Computed values

DFT-LDA gives the (001) face of CaSnF6 [Fm-3m, No. 225] (12.7 Å slab) (remark: doubtful: it includes the strain energy of another functional's geometry) a γ_surf of 0.38 J/m². r2SCAN meta-GGA predicts that the (010) surface of Sc5SnTe5 [C2/m] (8.7 Å film) has a γ_surf of 0.44 J/m². SevenNet-l3i5 (machine-learned potential) predicts that the (010) face of Au2Cu [Pnma, No. 62] (8.0 Å slab) has a γ_surf of 1.01 J/m². MACE-MPA-0 (machine-learned potential) gives the (11-20) face of NbRuCo [P63/mmc, No. 194] (8.4 Å slab) a γ_surf of 2.30 J/m².